First-principles data

Compound & Symmetry & System & Method & Remark & Surface energy [J/m^2] \\
\hline
corundum-type Ti2O3 & R-3c & (0001) slab, thickness t = 9.3 Å & LDA & doubtful: it includes the strain energy of another functional's geometry & 2.0 \\